First-principles data

OSG (SiCOH) with one methyl group per Si atom (modeled as Si22C22O33H66), reaction Si-CH3 + CH3OH → Si-OCH3 + CH4 of one molecule with one Si-CH3 bond, at one 1.85 Å bond picked for a low product, with the attacked Si bonded to 3 O and 1 C, and the leaving C to 3 H and 1 Si at angles of 111°, 111° and 112° to the bond by transition-state theory on r2SCAN+rVV10 (remark: not checked against measurements; the glass is a bond-switching model; no tunnelling or back reaction) -> log10 of the prefactor in s⁻¹ (including the zero-point term, 25 °C) 14.2, log10 of the rate constant in s⁻¹ (once the molecule is beside the bond, 400 °C) 0.9, log10 of the rate per bond in s⁻¹ (in equilibrium with the gas at 1 bar, 400 °C) -7.4, log10 of the prefactor in s⁻¹ (including the zero-point term, 400 °C) 13.0, log10 of the rate constant in s⁻¹ (once the molecule is beside the bond, 900 °C) 5.7, log10 of the rate per bond in s⁻¹ (in equilibrium with the gas at 1 bar, 900 °C) -2.2
carbon-doped oxide (SiCOH) with one CH3 for every three Si (amorphous Si30C10O55H30 model), reaction Si-CH3 + HBr → Si-Br + CH4 of one molecule with one Si-CH3 bond, at one 1.83 Å bond picked as typical, with the attacked Si bonded to 3 O and 1 C, and the leaving C to 3 H and 1 Si at angles of 110°, 110° and 112° to the bond by transition-state theory on r2SCAN+rVV10 (remark: not checked against measurements; the glass is a bond-switching model; no tunnelling or back reaction) -> log10 of the prefactor in s⁻¹ (including the zero-point term, 25 °C) 13.0, log10 of the rate constant in s⁻¹ (once the molecule is beside the bond, 400 °C) 0.9, log10 of the rate per bond in s⁻¹ (in equilibrium with the gas at 1 bar, 400 °C) -7.5, log10 of the prefactor in s⁻¹ (including the zero-point term, 400 °C) 12.8, log10 of the rate constant in s⁻¹ (once the molecule is beside the bond, 900 °C) 5.9, log10 of the rate per bond in s⁻¹ (in equilibrium with the gas at 1 bar, 900 °C) -1.9
amorphous GeSe2, reaction Ge-Se + HCl → Ge-Cl + H-Se of one molecule with one Ge-Se bond, at one 2.36 Å bond picked as typical, with the attacked Ge bonded to 4 Se, and the leaving Se to 2 Ge at an angle of 102° to the bond by transition-state theory on r2SCAN+rVV10 (remark: not checked against measurements; a learned potential made the glass; no tunnelling or back reaction) -> log10 of the prefactor in s⁻¹ (including the zero-point term, 25 °C) 13.6, log10 of the rate constant in s⁻¹ (once the molecule is beside the bond, 400 °C) 8.4, log10 of the rate per bond in s⁻¹ (in equilibrium with the gas at 1 bar, 400 °C) -2.5, log10 of the prefactor in s⁻¹ (including the zero-point term, 400 °C) 13.3, log10 of the rate constant in s⁻¹ (once the molecule is beside the bond, 900 °C) 10.4, log10 of the rate per bond in s⁻¹ (in equilibrium with the gas at 1 bar, 900 °C) 1.1
hydrogenated amorphous silicon carbide (a-SiC:H, 42 at.% H, Si40C44H60 cell), reaction Si-H + H2S → Si-SH + H2 of one molecule with one Si-H bond, at one 1.49 Å bond picked as typical, with the attacked Si bonded to 2 H and 2 C, and the leaving H to 1 Si by transition-state theory on r2SCAN+rVV10 (remark: not checked against measurements; the glass is a bond-switching model; no tunnelling or back reaction) -> log10 of the prefactor in s⁻¹ (including the zero-point term, 25 °C) 14.0, log10 of the rate constant in s⁻¹ (once the molecule is beside the bond, 400 °C) -2.7, log10 of the rate per bond in s⁻¹ (in equilibrium with the gas at 1 bar, 400 °C) -13.2, log10 of the prefactor in s⁻¹ (including the zero-point term, 400 °C) 13.0, log10 of the rate constant in s⁻¹ (once the molecule is beside the bond, 900 °C) 3.7, log10 of the rate per bond in s⁻¹ (in equilibrium with the gas at 1 bar, 900 °C) -5.4
vitreous Zr2Al2O7, reaction Al-O + H2 → Al-H + H-O of one molecule with one Al-O bond, at one 1.73 Å bond picked as typical, with the attacked Al bonded to 4 O, and the leaving O to 2 Al and 1 Zr at angles of 117° and 130° to the bond by transition-state theory on r2SCAN+rVV10 (remark: not checked against measurements; a learned potential made the glass; other bonds change too; includes the molecule's move from another atom, where it may react more easily; rough, as the saddle's unstable mode wasn't resolved; the attacked bond doesn't fully break; no tunnelling or back reaction) -> log10 of the prefactor in s⁻¹ (including the zero-point term, 25 °C) 13.4, log10 of the prefactor in s⁻¹ (including the zero-point term, 400 °C) 13.1, log10 of the prefactor in s⁻¹ (including the zero-point term, 900 °C) 12.9
amorphous SiBCN network in which 8% of the atoms are hydrogen (simulation cell Si28B24N54C8H10), reaction B-C + HBr → B-Br + H-C of one molecule with one B-C bond, at one 1.57 Å bond picked as typical, with the attacked B bonded to 2 N and 1 C, and the leaving C to 2 B and 2 Si at angles of 108°, 113° and 114° to the bond by transition-state theory on r2SCAN+rVV10 (remark: not checked against measurements; the glass is a bond-switching model; other bonds change too; no tunnelling or back reaction) -> log10 of the prefactor in s⁻¹ (including the zero-point term, 25 °C) 14.4, log10 of the prefactor in s⁻¹ (including the zero-point term, 400 °C) 13.9, log10 of the prefactor in s⁻¹ (including the zero-point term, 900 °C) 13.8
amorphous SiO_x (x = 1.5) in a supercell of composition Si44O66, reaction Si-Si + HCl → Si-Cl + H-Si of one molecule with one Si-Si bond, at one 2.42 Å bond picked for a low product, with the attacked Si bonded to 2 O and 2 Si, and the leaving Si to 2 O and 2 Si at angles of 102°, 111° and 117° to the bond by transition-state theory on r2SCAN+rVV10 (remark: not checked against measurements; the glass is a bond-switching model; other bonds change too; the highest of 3 saddles; no tunnelling or back reaction) -> log10 of the prefactor in s⁻¹ (including the zero-point term, 25 °C) 12.1, log10 of the rate constant in s⁻¹ (once the molecule is beside the bond, 400 °C) -0.6, log10 of the rate per bond in s⁻¹ (in equilibrium with the gas at 1 bar, 400 °C) -6.3, log10 of the prefactor in s⁻¹ (including the zero-point term, 400 °C) 12.0, log10 of the rate constant in s⁻¹ (once the molecule is beside the bond, 900 °C) 4.7, log10 of the rate per bond in s⁻¹ (in equilibrium with the gas at 1 bar, 900 °C) -1.4
amorphous Nb2O5, reaction Nb-O + CH3OH → Nb-OCH3 + H-O of one molecule with one Nb-O bond, at one 1.8 Å bond picked for a low product, with the attacked Nb bonded to 5 O, and the leaving O to 2 Nb at an angle of 142° to the bond by transition-state theory on r2SCAN+rVV10 (remark: not checked against measurements; a learned potential made the glass; other bonds change too; the attacked bond doesn't fully break; no tunnelling or back reaction) -> log10 of the prefactor in s⁻¹ (including the zero-point term, 25 °C) 14.5, log10 of the prefactor in s⁻¹ (including the zero-point term, 400 °C) 13.8, log10 of the prefactor in s⁻¹ (including the zero-point term, 900 °C) 13.6
vitreous GeSe, reaction Ge-Ge + H2 → Ge-H + H-Ge of one molecule with one Ge-Ge bond, at one 2.52 Å bond picked as typical, with the attacked Ge bonded to 4 Ge, and the leaving Ge to 2 Se and 2 Ge at angles of 85°, 114° and 120° to the bond by transition-state theory on r2SCAN+rVV10 (remark: not checked against measurements; a learned potential made the glass; other bonds change too; the highest of 3 saddles; no tunnelling or back reaction) -> log10 of the prefactor in s⁻¹ (including the zero-point term, 900 °C) 12.2
fluorosilicate glass (SiOF) with 7% F (modelled as Si36F8O68), reaction Si-F + H2S → Si-SH + HF of one molecule with one Si-F bond, at one 1.58 Å bond picked for a low transition state and for a low product, with the attacked Si bonded to 1 F and 3 O, and the leaving F to 1 Si by transition-state theory on r2SCAN+rVV10 (remark: not checked against measurements; the glass is a bond-switching model; no tunnelling or back reaction) -> log10 of the prefactor in s⁻¹ (including the zero-point term, 900 °C) 11.1
vitreous GeS2, reaction Ge-S + NH3 → Ge-NH2 + H-S of one molecule with one Ge-S bond, at one 2.22 Å bond picked as typical, with the attacked Ge bonded to 4 S, and the leaving S to 2 Ge at an angle of 100° to the bond by transition-state theory on r2SCAN+rVV10 (remark: not checked against measurements; a learned potential made the glass; other bonds change too; the highest of 2 saddles; includes the molecule's move from another atom, where it may react more easily; no tunnelling or back reaction) -> log10 of the prefactor in s⁻¹ (including the zero-point term, 25 °C) 13.3, log10 of the rate constant in s⁻¹ (once the molecule is beside the bond, 400 °C) 3.9, log10 of the prefactor in s⁻¹ (including the zero-point term, 400 °C) 12.9, log10 of the rate constant in s⁻¹ (once the molecule is beside the bond, 900 °C) 7.6, log10 of the prefactor in s⁻¹ (including the zero-point term, 900 °C) 12.8
porous organosilicate glass (SiCOH) with a CH3:Si ratio of 2:3 (Si27C18O45H54 model), reaction Si-O + H2S → Si-SH + H-O of one molecule with one Si-O bond, at one 1.62 Å bond picked as typical, with the attacked Si bonded to 3 O and 1 C, and the leaving O to 2 Si at an angle of 141° to the bond by transition-state theory on r2SCAN+rVV10 (remark: not checked against measurements; the glass is a bond-switching model; rough, as the saddle's unstable mode wasn't resolved; no tunnelling or back reaction) -> log10 of the prefactor in s⁻¹ (including the zero-point term, 900 °C) 9.8
amorphous As2Se3, reaction Se-Se + H2O → Se-OH + H-Se of one molecule with one Se-Se bond, at one 2.36 Å bond picked for a low product, with the attacked Se bonded to 1 Se and 1 As, and the leaving Se to 1 Se and 1 As at an angle of 108° to the bond by transition-state theory on r2SCAN+rVV10 (remark: not checked against measurements; a learned potential made the glass; other bonds change too; the highest of 2 saddles; a higher saddle may lie on the way; no tunnelling or back reaction) -> log10 of the prefactor in s⁻¹ (including the zero-point term, 900 °C) 11.6